Calculated properties

Cs2PtCl3F3 [Fmm2], neutral Cl-on-Pt antisite, 36-atom cell, from the pure elements
functional: GGA-PBEsol
remark: doubtful: the cell's symmetry or starting geometry may have kept it from a lower structure
E_form: 4.86 eV

WZrS4 (tungsten zirconium sulfide) [P-6m2, hexagonal], neutral vacant W site (VW), 24-atom simulation cell
functional: PBE+D3(BJ)
average outward relaxation of the first-neighbor shell around the defect: 0.083 Å
largest host-atom relaxation distance: 0.103 Å

Cd2Zn3S3Te2 [R3m, rhombohedral]
functional: SevenNet-l3i5 (machine-learned potential)
cell volume per atom: 26.3 Å³ per atom

ZnSiO3 [R32], neutral Zn-on-Si antisite, 40-atom cell, from the pure elements
functional: MACE-MPA-0+D3(BJ) (machine-learned potential)
E_form: 5.32 eV

ThTi2O6 [C2/m], (010) surface, 3.8 Å film
functional: r²SCAN
γ_surf: 0.88 J/m²

anti-CdCl2-type Y2C (11-20), film 5.4 angstroms in thickness
functional: LDA
N(E) within ~0.2 eV of EF: 1.211 states/eV per atom

CoCu [P-6m2], (11-20) surface, 4.9 Å film
functional: GGA-PBE
N(E) within ~0.2 eV of EF: 1.093 states/eV per atom
spin polarization near EF: -65.60 %
largest local magnetic moment (spin contribution): 1.836 μ_B

Sc2LaAlO6 (scandium lanthanum aluminum oxide) [R3, rhombohedral], substitutional Cd on the Al site (CdAl), 1 of 4 replaced
functional: GGA-PBE
total spin magnetic moment of the cell: 1 μ_B
largest local magnetic moment (spin contribution): 0.132 μ_B

SOD-MgO, neutral native Mg interstitial (Mg_i), 24-atom simulation cell
functional: HSE06@PBE
remark: doubtful
calculated max. energy gap near EF: 2.629 eV
experiment: undoped MgO (phase not stated): band gap = 7.8 eV (bulk value, approximate)

Cd3SeS2 [Imm2, orthorhombic]
functional: PET-OMAD-S+D3(BJ) (machine-learned potential)
ω_max(Γ) of the simulation cell: 296.1 cm^-1
enthalpy of mixing ΔH_mix from the F-43m end members CdSe and CdS: 2.331 meV/atom

CuPt-ordered InGaSb2
functional: r²SCAN
formation energy from the elements: -0.21 eV/atom

Nb2AsP [Imm2, orthorhombic], substitutional S on the As site (SAs), 1 of 9 replaced
functional: r²SCAN
ΔE_sub: -0.90 eV

wurtzite MgTe [P63mc], (10-10) surface, 11.9 Å film
functional: LAK
remark: doubtful: it includes the strain energy of another functional's geometry
γ_surf: 0.38 J/m²

TlIn3N4 [P3m1], Si substituting for N (site 2 of 4), 25% Si
functional: r²SCAN
calculated HOMO-LUMO gap: 0.000 eV

Na5ClBr4 (100) [I4/mmm, tetragonal], film 8.4 angstroms in thickness
functional: HSE06
conduction band minimum below the vacuum level: 2.07 eV

NbWSSe3 [P3m1, trigonal], neutral native S interstitial (S_i), vs. pure elements, 24 atoms/cell
functional: rVV10
remark: doubtful: it includes the strain energy of another functional's geometry
E_form: 2.66 eV